First-principles data

formula, space group, case, method, remark, substitution energy [eV]
Pb₂Ag₅O₆, No. 162, "C substitutional on O, 1 in every 12 substituted", revTPSS, doubtful: it includes the strain energy of another functional's geometry, 4.79
Zr₅Si₃N, No. 193, "Sb substitutional on Si, 1 in every 12 substituted", r²SCAN+SOC, doubtful: it includes the strain energy of another functional's geometry, 0.40
ordered CaPd₂Sn₀.₅Ge₁.₅, No. 21, "Ga substitutional on Ge (4-fold site), 1 in every 9 substituted", HSE06 hybrid DFT, doubtful: it includes the strain energy of another functional's geometry, -0.39
AlCo₃, No. 225, "Fe substitutional on Co (next to 4 Al and 4 Co), 1 in every 24 substituted", GGA-PBEsol, -, 0.06
filled beta-Mn-type Ni₂Mo₃N, -, "C substitutional on N, 1 in every 4 substituted", GGA-PBEsol, -, 1.32
MgTaRuIr, F-43m, "Al substituting for Mg, 1 in 8", GGA-PBEsol, doubtful, -0.81
ilmenite-type MgGeO3, R-3, "Ti substituting for Ge, 1 in 8", rSCAN, doubtful: it includes the strain energy of another functional's geometry, -4.14
dinickel germanide, No. 194, "Sb substitutional on Ge, 1 in every 12 substituted", SCAN, doubtful: it includes the strain energy of another functional's geometry, 0.91